Computed values

With PBE+D3(BJ), we obtain for Sn2GeSe6 (C2/m) a lattice parameter a of 13.65 Å, a b-axis lattice constant of 3.761 Å, a unit-cell edge length c of 8.866 Å, a mass per unit volume of 5.900 g/cc, an average nearest-neighbor distance of 2.647 Å and a lattice parameter β (conventional cell) of 104.3 deg.
Calculations on Y5Ru2 (C2/c) with DFT-PBEsol yield a lattice parameter a of 15.57 Å, a b-axis lattice constant of 6.277 Å, a unit-cell edge length c of 7.188 Å, a mass per unit volume of 6.164 g/cc, an average nearest-neighbor distance of 2.754 Å and a lattice parameter β (conventional cell) of 97.25 deg.
With DFT-PBE, we obtain for carbon at the nitrogen position (CN) (next to 4 In and 2 Sc) in Sc2InN3 (I4/mmm) (1 of 15 replaced) a lattice parameter a of 3.224 Å, a unit-cell edge length c of 13.97 Å, an average nearest-neighbor distance at the 6-coordinate dopant site of 2.301 Å and a change in average atomic volume of 0.745 %.
Calculations on ordered HgSe0.5Te0.5 (P3m1) with DFT (LDA) yield a lattice parameter a of 4.432 Å, a unit-cell edge length c of 7.267 Å, a mass per unit volume of 8.164 g/cc, an average nearest-neighbor distance of 2.677 Å and a mean Se–neighbor distance (4 nearest neighbors) of 2.669 Å.
With DFT-r2SCAN, we obtain for Ge4Si3C (P3m1) a lattice parameter a of 3.747 Å and a unit-cell edge length c of 12.42 Å.
With DFT-PBEsol, we obtain for In2GaAl2P5 (R3m) a lattice parameter a of 3.976 Å, a unit-cell edge length c of 48.82 Å, a mass per unit volume of 3.787 g/cc, an average nearest-neighbor distance of 2.394 Å and a mean In–neighbor distance (4 nearest neighbors) of 2.502 Å.
With DFT-r2SCAN, we obtain for phosphorus at the sulfur position (PS) (site 4 of 4) in ordered Hf0.5Ti0.5S2 (Pc) (1 of 16 replaced) a lattice parameter a of 6.037 Å, a b-axis lattice constant of 6.149 Å, a unit-cell edge length c of 6.270 Å, an average nearest-neighbor distance at the 3-coordinate dopant site of 2.525 Å and a change in average atomic volume of 0.303 %.
With DFT-r2SCAN, we obtain for Ga6AlP2As5 (R3m) a lattice parameter a of 3.965 Å and a unit-cell edge length c of 67.96 Å.